DFT results

Co₆BSiGe (space group No. 174), spin-paired calculation / LDA (remark: doubtful: it includes the strain energy of another functional's geometry) / energy relative to the ferromagnetic start: 15.55 meV per Co atom
CoSnF₆ (space group No. 87), magnetic moments reversed on every other (101) plane / vdW-DF-cx (remark: doubtful: it includes the strain energy of another functional's geometry) / energy relative to the ferromagnetic start: -492.6 meV per Co atom